Simulation summary

Within HSE06, a Re atom occupying a Ce lattice site in cubic CeO$_2$ (remark: this charge state isn't settled) is found to have a shortest Re–O bond length, q = -1 of 1.93 Å and a distance of the Re atom from the lattice site, charge -1 of 0.20 Å.